## Ni₆PGa₂ [No. 189]
PBEsol results
mean density of states in a window of roughly ±0.4 eV centred on EF: 0.457 states/eV per atom

## Si₅CGe₄ [No. 119], Ga substituting for Si (site 3 of 3), 10% Ga-doped
PBE results
cell parameter a: 3.755 Å
c: 27.37 Å
mean dopant-site bond length (CN = 4): 2.428 Å
per-atom volume change ΔV/V0: 0.636 %